Simulation summary

GGA-PBE gives Co<sub>3</sub>Au (Pm-3m) a ΔE<sub>mix</sub> vs. Fm-3m Au and Fm-3m Co of 151.9 meV atom⁻¹, a Poisson's ratio (Hill) of 0.286, a speed of sound (longitudinal, polycrystalline) of 5.034 km s⁻¹, a S-wave velocity of the polycrystalline material of 2.755 km s⁻¹ and a θ<sub>D</sub> from the mean sound velocity of 391.6 K. GGA-PBE predicts that CoAu (P4/mmm) (remark: doubtful: it includes the strain energy of another functional's geometry) has a ΔE<sub>mix</sub> vs. Fm-3m Au and Fm-3m Co of 277.4 meV atom⁻¹. SevenNet-0 (machine-learned potential) predicts that CoAu<sub>3</sub> (Pm-3m) (remark: not the ground state) has a ΔE<sub>mix</sub> vs. Fm-3m Au and Fm-3m Co of 238.7 meV atom⁻¹.